interstitial B at a Σ11 (113)[1-10] symmetric tilt grain boundary in C1-structured CoSi₂, one impurity atom per 0.94 nm²; RPBE (remark: not checked against measurements); segregation energy of the most favorable segregation site, with respect to an interstitial site in bulk CoSi₂ (negative for binding): -1.48 eV